Calculated properties

compound; case; functional; remark; migration barrier in the (0 0 1) plane [eV]
wurtzite aluminum nitride; interstitial In (Inᵢ) diffusion, triply positive; HSE06 hybrid DFT; "r2SCAN's barrier changed by +0.38 eV from the smaller supercell to the larger, so it may not be converged in the cell's size; In r2SCAN a form with the displaced host atom further from the guest, or the host further rearranged, lies up to 0.3 eV below the lowest compact form"; 1.95